At the r2SCAN+rVV10 level, C12H10Na2O6P2 (C2/c) shows an elastic constant (C11) of 80.5 GPa, an elastic constant (C12) of 20.3 GPa, an elastic constant (C13) of 43.2 GPa, an elastic constant (C22) of 30.1 GPa, an elastic constant (C23) of 20.7 GPa and an elastic constant (C33) of 47.8 GPa.
According to r2SCAN, RuAsSe (P21) has an elastic constant (C44) of 90.1 GPa, an elastic constant (C55) of 86.1 GPa, an elastic constant (C66) of 104 GPa, an elastic constant (C15) of 10.9 GPa, an elastic constant (C25) of -15.0 GPa and an elastic constant (C35) of -23.8 GPa.